Simulation summary

## monoclinic Bi<sub>3</sub>AsSe<sub>2</sub> (C2/c), neutral V<sub>Bi</sub> center (site 2 of 2), 36-atom cell, from the pure elements
optB86b-vdW results
remark: doubtful: it includes the strain energy of another functional's geometry
energy of formation: 0.11 eV

## monoclinic AgLaBaS<sub>3</sub> (P2<sub>1</sub>/m), neutral S<sub>Ag</sub> center, 24-atom cell, from the pure elements
DFT-PBEsol results
energy of formation: 1.20 eV

## TlAlF4 (C2/c), neutral F vacancy (2-fold site), 24-atom cell, from the pure elements
DFT-HSE06 results
remark: doubtful: it includes the strain energy of another functional's geometry
energy of formation: 6.87 eV

## monoclinic Ga<sub>2</sub>In<sub>3</sub>Y<sub>3</sub>N<sub>8</sub> (Pm), neutral V<sub>N</sub> center (site 5 of 8), 32-atom cell, from the pure elements
SevenNet-0+D3(BJ) (machine-learned potential) results
energy of formation: 1.86 eV

## HgMnF6 (R-3), neutral Mn vacancy, 32-atom cell, from the pure elements
DFT-PBEsol results
remark: doubtful
energy of formation: 12.59 eV

## rhombohedral SnAg<sub>3</sub>Se<sub>3</sub> (R-3), neutral Ag<sub>Sn</sub> center, 28-atom cell, from the pure elements
vdW-DF results
remark: doubtful: it includes the strain energy of another functional's geometry
energy of formation: 0.49 eV

## Ru₂PtCuAl₂ (Cmmm, #65), neutral Al vacancy (VAl), 24-atom supercell, referenced to the pure elements
DFT-HSE06 results
remark: doubtful: it includes the strain energy of another functional's geometry
energy of formation: 4.94 eV

## orthorhombic AuLi<sub>7</sub>N<sub>2</sub> (Cmmm), neutral V<sub>N</sub> center, 40-atom cell, from the pure elements
DFT-r2SCAN results
remark: doubtful
energy of formation: 1.63 eV

## trigonal Cu<sub>2</sub>YBaGe<sub>2</sub> (P-3m1), neutral O<sub>i</sub> center, 24-atom cell, from the pure elements
DFT-HSE06 results
remark: doubtful: it includes the strain energy of another functional's geometry
energy of formation: -3.41 eV

## monoclinic Cd<sub>3</sub>AsCl<sub>2</sub>Br (Pm), neutral V<sub>Br</sub> center, 28-atom cell, from the pure elements
DFT-HSE06 results
remark: doubtful: it includes the strain energy of another functional's geometry
energy of formation: 3.53 eV

## orthorhombic TaScBa<sub>2</sub>O<sub>6</sub> (Amm2), neutral O<sub>i</sub> center, 30-atom cell, from the pure elements
DFT-HSE06 results
remark: doubtful: it includes the strain energy of another functional's geometry
energy of formation: 1.08 eV

## trigonal HfSc<sub>2</sub>Ba<sub>3</sub>O<sub>9</sub> (P-3m1), neutral V<sub>Ba</sub> center (site 1 of 2), 30-atom cell, from the pure elements
DFT-r2SCAN results
energy of formation: 10.34 eV

## Sb<sub>3</sub>Se<sub>4</sub>, neutral V<sub>Se</sub> center (6-fold site) in a sheet, 28-atom cell, Sb-rich
BEEF-vdW results
remark: doubtful: it includes the strain energy of another functional's geometry
energy of formation: -1.20 eV

## tetragonal Zn<sub>4</sub>Ti<sub>3</sub>Hf (P4/mmm), neutral Hf<sub>Ti</sub> center (site 1 of 2), 32-atom cell, from the pure elements
DFT-PBEsol results
energy of formation: 0.05 eV

## tetragonal Co<sub>3</sub>RhMn<sub>4</sub> (I4/mmm), neutral V<sub>Co</sub> center (site 1 of 2), 32-atom cell, from the pure elements
r²SCAN+rVV10 results
energy of formation: 1.67 eV

## monoclinic CuScCaSe<sub>3</sub> (P2<sub>1</sub>/m), neutral V<sub>Sc</sub> center, 24-atom cell, from the pure elements
r²SCAN+D3(BJ) results
energy of formation: 6.90 eV

## monoclinic Hg<sub>2</sub>CdS<sub>2</sub>Se (C2), neutral V<sub>S</sub> center, 24-atom cell, from the pure elements
rVV10 results
energy of formation: 1.45 eV

## tetragonal InPt<sub>4</sub>P (P4/mmm), neutral Pt<sub>In</sub> center, 24-atom cell, from the pure elements
TM results
remark: doubtful: it includes the strain energy of another functional's geometry
energy of formation: 2.15 eV

## HfTiN (C2/m), neutral Hf interstitial, 36-atom cell, from the pure elements
DFT-PBEsol results
remark: doubtful: the cell, or its vacuum, may be too small for this result
energy of formation: 7.97 eV

## Mn2FePdNi8 (Amm2), neutral Fe-on-Ni antisite (site 5 of 5), 24-atom cell, from the pure elements
PET-OMat-S (machine-learned potential) results
energy of formation: 0.33 eV

## tetragonal Ni<sub>9</sub>Pd<sub>2</sub>Co (P4/mmm), neutral V<sub>Pd</sub> center, 48-atom cell, from the pure elements
BEEF-vdW results
remark: doubtful: it includes the strain energy of another functional's geometry
energy of formation: 1.08 eV

## trigonal SnPbS<sub>2</sub> (P3m1), neutral H<sub>i</sub> center, 36-atom cell, from the pure elements
r²SCAN-L results
remark: doubtful: it includes the strain energy of another functional's geometry
energy of formation: 1.12 eV

## tetragonal Al<sub>2</sub>Ga<sub>3</sub>Sc<sub>3</sub>N<sub>8</sub> (P-4), neutral Ga<sub>Sc</sub> center (site 1 of 2), 32-atom cell, from the pure elements
vdW-DF results
remark: doubtful: it includes the strain energy of another functional's geometry
energy of formation: 2.32 eV

## La2Ir2Pt2P3 (I-4m2), neutral La vacancy, 36-atom cell, from the pure elements
PET-MAD-S 1.6 (machine-learned potential) results
energy of formation: 4.13 eV